According to SG4, the potassium gold copper selenide K2AuCuSe2 (C2/m, No. 12) has an isotropic aggregate VS of 1.238 km s⁻¹ and a Debye temperature derived from elastic moduli of 130.9 K.
According to DFT-PBEsol, Ga4Al3Sb4As3 (Imm2) has an isotropic aggregate VS of 2.630 km s⁻¹, a Debye temperature derived from elastic moduli of 293.1 K and an orientationally averaged effective hole mass (harmonic average) of 0.094 m0.
According to DFT-PBEsol, Zn2AlNO2 (Cmc2_1, No. 36) has an isotropic aggregate VS of 3.506 km s⁻¹ and a Debye temperature derived from elastic moduli of 521.4 K.
According to PET-MAD-S 1.6 (machine-learned potential), ZnAuAg3 intermetallic (P1, No. 1) has an isotropic aggregate VS of 1.422 km s⁻¹ and a Debye temperature derived from elastic moduli of 186.6 K.